Computed values

unsupported (110) slab of rutile TiO2 (space group P42/mnm) containing 4 cation layers, under -2% biaxial strain, clean surfaces by one-shot HSE06 on r2SCAN+rVV10 orbitals and geometries (remark: not checked against measurements; these methods wrongly put other TiO2 phases below rutile) => energy relative to the bulk rutile (P42/mnm) phase without strain 150.5 meV per cation, energy of the equally strained crystal that it was cut from relative to the bulk rutile (P42/mnm) phase without strain 42.2 meV per cation